Simulation summary

When gaseous SiF3(OSiH3) (name: trifluoro(siloxy)silane) is calculated with binary-encounter-Bethe (BEB) theory on Hartree-Fock orbitals with an ωB97M-V threshold (remark: not checked against measurements), the total electron impact ionisation cross-section at 200 eV is 8.28 Å², the total electron impact ionisation cross-section at 500 eV is 5.25 Å² and the total electron impact ionisation cross-section at 1000 eV is 3.29 Å². We ran HSE06-D3(BJ)//r²SCAN+rVV10 on the etch step (*Si)Si(OH)3 + H2O(g) → *SiH + Si(OH)4(g) (H2O breaking the last Si-Si back bond) on Si(111) covered by 1 ML H (one per top Si atom) (1.15 nm² cell) (remark: r2SCAN+rVV10 missed its lab check on barriers; the reference surface relaxed to a lower form) and found that its E(TS) − E(adsorbed state) is 1.36 eV, its transition state energy with respect to the separated reactants is 0.90 eV and its backward barrier from the adsorbed product state is 1.84 eV. We ran HSE06 on r²SCAN geometries on a Ga atom (bonded to 4 O; 3.69 Å from the defect) at interstitial H (charge -1; as H on metal; nearest metals Ga at 1.7 Å, Ga at 1.7 Å, Ga at 2.8 Å, Ga at 3.1 Å and Zn at 3.3 Å) in amorphous indium gallium zinc oxide with an atomic ratio of In:Ga:Zn = 2:1:1 (remark: such values missed their lab check; a learned potential made the glass; usually not the lowest form at this charge) and found that its ⁷¹Ga quadrupole coupling constant (C_Q) is -17.6 MHz. When Cd-doped GaAs (F-43m, 6.9×10²⁰ cm⁻³, 3.12% of Ga sites substituted) (periodic array of neutral dopants, at the undoped r2SCAN lattice, site symmetry -43m) is calculated with DFT (r2SCAN) (remark: not checked against measurements), the average Cd nearest-neighbor distance is 2.571 Å, the Cd off-centering distance is 0.00 Å and the mean undoped-host bond length at the substitution site is 2.454 Å.